Simulation summary

amorphous gallium-zinc oxide (2:1 Ga:Zn), Ga atom (bonded to 4 O; 3.64 Å from the defect) at an O vacancy with one H 2.8 Å away (charge -1; as H on metal; the missing O was bonded to 2 Ga and 1 Zn; the metals nearest to the vacant site are Ga at 1.5 Å, Ga at 1.5 Å, Zn at 2.6 Å, Ga at 3.5 Å and Zn at 3.5 Å) by HSE06 on r2SCAN geometries (remark: such values missed their lab check; a learned potential made the glass; metals trap two of the electrons) => C_Q(⁷¹Ga) 13.1 MHz
InGaZnO₄ in the amorphous phase, Ga atom (bonded to 5 O; 3.87 Å from the defect) at an O vacancy holding one H (charge -1; as H on metal; the missing O was bonded to 3 In; nearest metals In at 1.7 Å, In at 1.8 Å, In at 2.2 Å, Zn at 3.1 Å and In at 3.2 Å) by HSE06 on r2SCAN geometries (remark: such values missed their lab check; a learned potential made the glass; it may ionize in a larger cell; metals trap two of the electrons, and in HSE06 such forms are almost never as stable as charge +1) => C_Q(⁷¹Ga) -28.6 MHz
amorphous indium-gallium oxide (1:2 In:Ga), Ga atom (bonded to 4 O; 3.69 Å from the defect) at an O vacancy holding one H (charge +1; as H on metal; the missing O was bonded to 1 In and 2 Ga; nearest metals Ga at 1.9 Å, In at 2.2 Å, Ga at 2.3 Å, Ga at 3.1 Å and Ga at 3.7 Å) by LAK on r2SCAN geometries (remark: such values missed their lab check; a learned potential made the glass) => C_Q(⁷¹Ga) 17.6 MHz
amorphous In-Ga-Zn oxide (In:Ga:Zn = 2:3:1), Ga atom (bonded to 4 O; 3.88 Å from the defect) at an O vacancy (charge 0; the missing O was bonded to 1 In and 2 Ga; nearest metals Ga at 1.6 Å, In at 1.7 Å, Ga at 2.2 Å, Zn at 2.9 Å and In at 3.1 Å) by HSE06 on r2SCAN geometries (remark: such values missed their lab check; a learned potential made the glass) => C_Q(⁷¹Ga) -25.0 MHz
amorphous gallium-zinc oxide (5:1 Ga:Zn), Ga atom (bonded to 4 O at 1.83 to 1.87 Å) (the lower in coupling of 2 such), quenched structure 8, no defects by r2SCAN with semicore states (remark: such values missed their lab check; a learned potential made the glass) => C_Q(⁷¹Ga) -9.6 MHz
amorphous mixed oxide of indium, gallium and zinc in the atomic proportions 1:3:6, Ga atom (bonded to 4 O at 1.85 to 1.90 Å), quenched structure 8, no defects by r2SCAN with semicore states (remark: such values missed their lab check; a learned potential made the glass) => C_Q(⁷¹Ga) -19.1 MHz
amorphous indium-gallium oxide (1:5 In:Ga), Ga atom (bonded to 4 O; 3.06 Å from the defect) at interstitial H (charge +1; as a hydroxyl; nearest metals Ga at 2.4 Å, Ga at 2.5 Å, Ga at 2.9 Å, In at 3.0 Å and Ga at 3.1 Å) by HSE06 on r2SCAN geometries (remark: such values missed their lab check; a learned potential made the glass; includes a lasting rearrangement of the glass) => C_Q(⁷¹Ga) -20.7 MHz
amorphous mixed oxide of indium, gallium and zinc in the atomic proportions 1:3:2, Ga atom (bonded to 5 O; to 4 O without the defect; 3.35 Å from the defect) at an O vacancy holding two H (charge 0; as two H on metals; the missing O was bonded to 1 Ga and 3 Zn; nearest metals Zn at 1.7 Å, Zn at 2.0 Å, Ga at 2.3 Å, Zn at 2.9 Å and Ga at 3.2 Å) by LAK on r2SCAN geometries (remark: such values missed their lab check; a learned potential made the glass) => C_Q(⁷¹Ga) 21.5 MHz
Ga₂O₃ in the amorphous phase, Ga atom (bonded to 4 O; 3.11 Å from the defect) at interstitial H (charge +1; as a hydroxyl; nearest metals Ga at 2.4 Å, Ga at 2.7 Å, Ga at 3.1 Å, Ga at 3.3 Å and Ga at 3.3 Å) by LAK on r2SCAN geometries (remark: such values missed their lab check; a learned potential made the glass) => C_Q(⁷¹Ga) -21.5 MHz
amorphous mixed oxide of indium, gallium and zinc in the atomic proportions 1:4:1, Ga atom (bonded to 4 O; 3.08 Å from the defect) at an O vacancy with one H 2.0 Å away (charge -1; as H on metal; the missing O was bonded to 1 In and 2 Ga; the metals nearest to the vacant site are Ga at 1.5 Å, In at 1.6 Å, Ga at 2.3 Å, Ga at 3.3 Å and Zn at 3.6 Å) by r²SCAN (remark: such values missed their lab check; a learned potential made the glass; metals trap two of the electrons, and in HSE06 such forms are almost never as stable as charge +1) => C_Q(⁷¹Ga) 19.9 MHz, EFG asymmetry parameter η 0.39
amorphous indium-gallium oxide (2:1 In:Ga), Ga atom (bonded to 5 O; 3.90 Å from the defect) at an O vacancy (charge 0; the missing O was bonded to 3 In; nearest metals In at 1.7 Å, In at 2.0 Å, In at 2.2 Å, In at 3.2 Å and In at 3.3 Å) by r²SCAN (remark: such values missed their lab check; a learned potential made the glass) => C_Q(⁷¹Ga) -8.0 MHz, EFG asymmetry parameter η 0.81
amorphous mixed oxide of indium, gallium and zinc in the atomic proportions 3:2:1, Ga atom (bonded to 5 O; 2.93 Å from the defect) at interstitial H (charge +1; as a hydroxyl; nearest metals Ga at 2.5 Å, In at 2.6 Å, Ga at 2.6 Å, In at 2.7 Å and In at 2.8 Å) by HSE06 on r2SCAN geometries (remark: such values missed their lab check; a learned potential made the glass) => C_Q(⁷¹Ga) 19.8 MHz